Within ωB97X, AgBS$_2$ [C2/c] (-1% (001) biaxial strain) (remark: doubtful: the step to a band edge, which was taken from another method's bands, may not hold here) is found to have a calculated band gap of 7.33 eV.
Within HISS, spinel Mg$_2$GeO$_4$ ([001] axis strained uniaxially by +3%) is found to have a calculated band gap of 6.48 eV. Experimentally, Mg2GeO4 (spinel, Fd-3m) has an optical gap of 5.1 eV (film, spectroscopic ellipsometry).
Within LDA, RbSnAs (rubidium tin arsenide) [P3m1] is found to have a calculated band gap of 0.33 eV.
Within HSE, CsPbSbBr6 [P312] is found to have a calculated band gap of 3.50 eV.
Ag$_2$TaPO$_6$ [P$\bar{1}$] was studied in HSE12s, where its calculated band gap equals 3.99 eV.
Ag2CuTaTe4 [P-42m] was studied in r²SCANh, where its calculated band gap equals 1.90 eV.
La$_2$Ag$_2$O$_5$ (lanthanum silver oxide) [C2/m] was studied in LDA, where its calculated band gap equals 0.00 eV.
Within r²SCAN, intermetallic ZrCuSn [P6$_3$mc] (+1% (0001) biaxial strain) is found to have a calculated band gap of 0.00 eV.
Within HSE, MgLa$_2$TiO$_6$ (magnesium lanthanum titanium oxide) [R$\bar{3}$] is found to have a calculated band gap of 5.04 eV.
Pb$_2$TiNbO$_6$ (lead titanium niobium oxide) [P4/mmm] was studied in LDA (VWN), where its calculated band gap equals 0.00 eV.
Within evGW0@r²SCAN, AgInTe2 [I-42d] (-2.4% biaxial strain in the (100) plane, other dimensions held) is found to have a calculated band gap of 1.03 eV. Experiment gives unstrained AgInTe2 (I-42d) a band gap of 0.93 eV.
Within r²SCAN, AgIn2AlF6 [Fm-3m] is found to have a calculated band gap of 3.21 eV.